Calculated properties

Task: estimate the r²SCAN+U result for Na2NiO2 [Cmc21, No. 36].
Answer: number of electrons in occupied 3d states per Ni atom 8.4, band center ε_3d − E_VBM of occupied Ni states -1.90 eV, number of electrons in occupied 2p states per O atom 5.2 and band center ε_2p − E_VBM of occupied O states -3.15 eV

Q: What does r2SCAN give for Nb6VW2 [C2/m, No. 12]?
A: The R(450 nm) is 57 %, the R(550 nm) is 58 %, the R(633 nm) is 59 % and the R(650 nm) is 60 %.

Q: What does r²SCAN+rVV10 give for Ta2MoTe6 [C2/m, No. 12]?
A: The Im ε_inter at ħω = 3 eV is 11 and the Im ε_inter at ħω = 5 eV is 10.

Q: What does HSE06 give for hydrogen silsesquioxane (H2Si2O3) [R-3, No. 148]?
A: The theoretical minimum direct energy gap is 8.25 eV and the bandgap calculated with spin–orbit coupling (SOC) is 8.09 eV.